First-principles data

Calculations on the IrCuLaGe2(100) surface (I-4m2) (6.3 Å film) with r2SCAN+SOC yield a calculated energy gap of 0.00 eV.
With r2SCAN+rVV10, we obtain for aluminum replacing tin in SnCuPdSc (F-43m) (1 in 8) a ΔE_sub of -0.16 eV.
Calculations on the Ir5Cr(010) surface (Cmmm) (5.7 Å film) with r2SCAN+SOC (remark: doubtful: it includes the strain energy of another functional's geometry) yield a surface energy γ of 2.84 J/m².
With DFT-r2SCAN, we obtain for the (100) surface of AgNiO2 (C2/m) (5.2 Å film) a magnetic moment of 0.25 Bohr magnetons per atom.
With optB88-vdW, we obtain for the CaBe2Ge2-type Pd2SrSb2(100) surface (6.9 Å film) a D(E) averaged from about 0.2 eV below to about 0.2 eV above EF of 0.725 states/eV per atom.
Calculations on a neutral niobium-site vacancy (site 5 of 5) in RhNb14Ta (P4/mmm) (32-atom cell, from the pure elements) with DFT-r2SCAN yield an energy of formation of 3.13 eV.
Calculations on zinc replacing indium in rock salt InTe (1 in 16) with DFT (LDA) (remark: doubtful: it includes the strain energy of another functional's geometry) yield a ΔE_sub of 0.47 eV.
With MACE-MPA-0 (machine-learned potential), we obtain for Nb4Pb2Sr3O15 (P3m1) a formation energy per atom of -2.68 eV atom⁻¹.
Calculations on germanium replacing indium (site 1 of 3) in GaIn3ScN5 (Imm2) (1 in 15) with PET-OMat-S (machine-learned potential) yield a ΔE_sub of -0.72 eV.
Calculations on yttrium replacing tin in rock salt SnSe (1 in 16) with vdW-DF2 yield a calculated largest gap near EF of 0.203 eV and a calculated energy gap between occupied and unoccupied states of 0.000 eV. When undoped SnSe (phase not stated) is measured, the band gap is 0.9 eV (indirect, bulk).
With TASK, we obtain for a neutral oxygen-site vacancy (5-fold site) in RuScSr2O6 (C2/m) (30-atom cell) (remark: not the ground state) a net spin magnetization integrated over the cell of 9 Bohr magnetons and a max. atomic spin moment ms of 2.499 Bohr magnetons.
Calculations on the PbCs2Cl6(10-10) surface (P-3m1) (18.9 Å film) with SevenNet-l3i5 (machine-learned potential) yield a surface energy γ of 0.06 J/m².
With DFT-r2SCAN, we obtain for cadmium replacing calcium in FeCaPN (P4/nmm) (1 in 8) a D(E) averaged from about 0.4 eV below to about 0.4 eV above EF of 0.343 states/eV per atom.
With MS-B86bl, we obtain for the SnRh(10-10) surface (P6_3/mmc) (10.1 Å film) (remark: doubtful) a D(E) averaged from about 0.2 eV below to about 0.2 eV above EF of 0.311 states/eV per atom.
Calculations on CuAg2Mg4 (R-3m) with MS1 yield a D(E) averaged from about 0.4 eV below to about 0.4 eV above EF of 0.322 states/eV per atom.
Calculations on the VTiZr2C4(11-20) surface (R3m) (7.9 Å film) with DFT (LDA) (remark: doubtful: it includes the strain energy of another functional's geometry) yield a surface energy γ of 3.37 J/m².
With DFT-r2SCAN, we obtain for Nb4Co6SiGe (P-6m2) a V/N of 12.7 A^3/atom.
With optPBE-vdW, we obtain for the (110) surface of LaYInGa (P4mm) (10.4 Å film) a workfunction of 3.40 eV.
Calculations on Ta2W3 (P4/mmm) with EAM (force field) (remark: without LO-TO splitting) yield a highest optical phonon frequency at Γ of 182 cm-1.
Calculations on the (11-20) surface of MgCdZn2Te4 (P3m1) (11.0 Å film) with HISS yield a calculated smallest direct gap of 3.030 eV.
Calculations on Cr substituting for Al (next to 6 Al and 8 Ru) in Ru2Al3 (I4/mmm) (1 in 15) with DFT-HSE06 (remark: doubtful: it includes the strain energy of another functional's geometry) yield a ΔE_sub of 1.81 eV.
With PET-MAD-S 1.6 (machine-learned potential), we obtain for ZnSr4 (I4/m) a formation energy per atom of -0.04 eV atom⁻¹.
With DFT-PBEsol, we obtain for phosphorus replacing selenium in Ag2BeGeSe4 (I-4) (1 in 16) a ΔE_sub of 1.15 eV.
With DFT-HSE06, we obtain for the Al2Fe3(100) surface (Fdd2) (4.3 Å film) (remark: doubtful: the cell's symmetry or starting geometry may have kept it from a lower structure) a workfunction of 4.37 eV.
With DFT-PBEsol, we obtain for NiPdPtFe (Amm2) a D(E) averaged from about 0.4 eV below to about 0.4 eV above EF of 0.948 states/eV per atom, a spin polarization P close to the Fermi level of -52.62 % and a max. atomic spin moment ms of 3.154 Bohr magnetons.
With DFT-PBEsol, we obtain for the MoNbN(100) surface (P4/nmm) (6.1 Å film) a D(E) averaged from about 0.2 eV below to about 0.2 eV above EF of 0.674 states/eV per atom.
With BEEF-vdW, we obtain for the Al3GaLa(100) surface (I4mm) (4.3 Å film) (remark: doubtful) a D(E) averaged from about 0.2 eV below to about 0.2 eV above EF of 0.698 states/eV per atom.
With DFT-PBEsol, we obtain for the AlCr2B2 MAB phase(100) surface (8.7 Å film) a workfunction of 4.31 eV.
Calculations on the (110) surface of ScNiCu (I4mm) (6.8 Å film) with PET-OMat-S (machine-learned potential) yield a surface energy γ of 1.21 J/m².
With r2SCAN+rVV10, we obtain for 1T-SiTe2 a lattice constant a of 3.783 Å and a c lattice constant of 6.758 Å.
With MACE-MPA-0 (machine-learned potential), we obtain for Pt3Cr (P6_3/mmc) a formation energy per atom of -0.21 eV atom⁻¹.
With DFT-PBEsol, we obtain for the (010) surface of IrSbP (P21/c) (6.2 Å film) an E_vac − E_VBM of 5.04 eV.